Computed values

Task: estimate the HISS result for a substitutional fluorine impurity (F_O) in low-density (5.53 g cm⁻³) amorphous InGaZnO₄ (where the removed O had bonds to Ga (1.86 Å), Zn (1.94 Å) and In (2.32 and 2.40 Å)) (remark: a learned potential made the glass; not checked against measurements; one site in one model).
Answer: transition level ε(+1/-1) measured down from the CBM -0.41 eV